First-principles data

r²SCAN+rVV10 run on a Ge dangling bond (backed by two Ge and one O) near the interface of HfO2 on Ge(001), 0.4 Å into the Ge from interface 2, the lower (001) face of Ge against HfO2, total charge 0, reaction: Ge-H + H′2 → Ge-H′ + HH′ (remark: one path at one site in one model; an end point may not be fully relaxed; the path dips below its start; not checked against measurements) finished: energy change of the reaction (products minus reactants) = 0.00 eV